Calculated properties

We ran r2SCAN on Mg2ZnSb2 [#72] and found that its theoretical E_gap is 0.0 eV.
When Al2Se3S2 [Cm] is calculated with MACE-MPA-0+D3(BJ) (machine-learned potential), the wavenumber of the lowest-lying optical phonon at the Brillouin zone centre (negative if imaginary) is -137.7 cm⁻¹.
When C8H16N2O8S2 [#2] (P = 1.5 GPa) is calculated with rVV10, the theoretical minimum direct band gap is 3.023 eV.
We ran r2SCAN on Pt6AgAu [#123] (biaxial ε∥ = +1.5%, (001) plane) and found that its unit cell dimension a is 4.046 angstrom, its unit-cell parameter c is 7.759 angstrom, its crystallographic density Dx is 19.29 g/cm³, its mean NN distance is 2.799 angstrom, its d_min(Pt–first shell) is 2.795 angstrom and its maximum first-shell Pt–neighbour separation r_max is 2.861 angstrom.
We ran r²SCAN-L on Nb4MnRu [#51] (remark: doubtful: it includes the strain energy of another functional's geometry) and found that its ΔEf is -0.1 eV per atom.
We ran r²SCAN+rVV10 on Cu2CrSe4 [#121] (+2% axial strain in the [001] direction) and found that its E_strain is 0.702 meV/atom and its σ (uniaxial, tension positive) is 0.575 GPa.
When Ge3Si4C3 [#8] (biaxial ε∥ = +0.5%, (100) plane) is calculated with r2SCAN, the cell volume per atom is 14 A^3/atom.
When HfMo3Se2Te6 [#156] is calculated with HSE06, the average DOS within approximately ±0.4 eV of the Fermi level is 0.126 states/eV per atom.
When ZrRe2Pd9 [P4/mmm] is calculated with PBEsol, the average DOS within approximately ±0.4 eV of the Fermi level is 0.909 states/eV per atom, the spin polarization ratio near the Fermi energy is -0.95 % and the highest spin magnetic moment among all atomic sites is 1.507 Bohr magnetons.
When C6H14N2 [P21/c] (+2.25% biaxial strain in the (001) plane) is calculated with HSE06+D3, the maximum first-shell C–neighbour separation r_max is 1.105 angstrom.
When Fe3Sn2 [#166] (biaxial ε∥ = -3%, (0001) plane) is calculated with PBEsol+DMFT, the largest persistent d-electron local moment in the paramagnet is 1.404 Bohr magnetons, the maximum equal-time d-shell moment is 2.116 Bohr magnetons and the mass enhancement factor is 3.498.
We ran AM05 on LiAgAlInS4 [I-4] (+2.25% shear strain between [001] and [100]) (remark: doubtful) and found that its mh* (harmonic average over directions) is 1.558 m_0.